- DyMn6Ge6 (P6/mmm, No. 191): r²SCAN minimum Mn–Ge interatomic distance 2.52 Å, closest Ge–Ge contact distance 2.53 Å, minimum Dy–Ge interatomic distance 2.80 Å
- SrCrO4 (Cmcm, No. 63): r²SCAN minimum Cr–O interatomic distance 1.64 Å, minimum Sr–O interatomic distance 2.52 Å
- TiGeTe4 (Cmc21, No. 36): r2SCAN+rVV10 hole effective mass along the c axis 0.39 mₑ, hole effective mass along b 0.83 mₑ, hole effective mass along a 0.84 mₑ
- Hg2SiF8 (C2/m, No. 12): r²SCAN E_hull 31 meV atom⁻¹, cohesive energy 3.55 eV per atom, mass per unit volume 6.57 g/cm³, energy of formation including the spin-orbit interaction -2.389 eV per atom